ordered Mg0.25Cd0.25Zn0.5O (space group P3m1), 20% unlike-species pairs, P3m1 ordering by PBE → volume 13.4 Å³ per atom
PbSn4S5 (space group I4/mmm), +2% uniaxial strain along [001] by PBEsol → lattice constant a 4.074 Å, lattice constant c 29.45 Å, density 5.725 g/cm³, mean distance to the nearest neighbour 2.861 Å, shortest distance from S to its first shell of neighbours 2.850 Å, longest distance from S to its first shell of neighbours 3.030 Å [experiment: unstrained PbSn4S5 (montesite): density = 5.66 g/cm³ (natural, massive; species status uncertain)]
MoFeNi2 (space group Pmmm) by LDA → density of states within about 0.4 eV of the Fermi level 1.051 states/eV per atom, largest spin moment on one atom 2.013 μB
NbSe2, 2D form, ε_biax = +1.2% in plane by PBE → density of states within about 0.2 eV of the Fermi level 0.931 states/eV per atom, energy relative to the unstrained cell 3.135 meV/atom, mean in-plane stress, positive in tension 1.344 N/m